First-principles data

Re-site In in HgReO<sub>3</sub> (space group Pm-3m) (1 in 8) was studied in DFT (r2SCAN) (remark: doubtful), where its energy of substitution equals -0.29 eV. Mg<sub>2</sub>CdO<sub>3</sub> (space group P2<sub>1</sub>/m) was studied in SevenNet-l3i5+D3(BJ) (machine-learned potential), where its Hill shear modulus equals 77.14 GPa, its Hill-averaged Young's modulus equals 197.7 GPa, its Hill-averaged Poisson ratio equals 0.281, its polycrystalline longitudinal sound velocity equals 6.838 km s⁻¹, its transverse acoustic velocity v<sub>T</sub> in polycrystalline form equals 3.773 km s⁻¹ and its Debye characteristic temperature from elastic data equals 568.5 K.